Calculations on Ni_{Fe}× in FeCoNi (No. 156) (27-atom simulation cell) with GGA-PBE yield a mean outward displacement of first-shell atoms from the defect site of -0.009 Å and a largest displacement magnitude among host-lattice atoms of 0.017 Å.